First-principles data

r2SCAN run on LaAlTiO₅ (C2/c), spin polarisation off finished: formation energy = -3.50 eV per atom
r2SCAN run on Zn₂N (P3̄m1) finished: volume = 12.6 Å³ per atom
HSE06 run on Rb₂Bi₃Sc₂TiOs₃O₁₈ (P3) finished: computed band gap = 1.37 eV
r2SCAN run on Zr2TiO6 (P212121) finished: volume = 11.8 Å³ per atom